Formula & Symmetry & System & Functional & Energy of the cheapest swap of two unlike atoms [eV] \\
\hline
ThSi2 & I41/amd & - & r2SCAN meta-GGA & 5.89 \\
scandium zinc germanide (ScZn$_{2}$Ge$_{2}$) & #164 & elements: metals & r2SCAN meta-GGA & 0.79 \\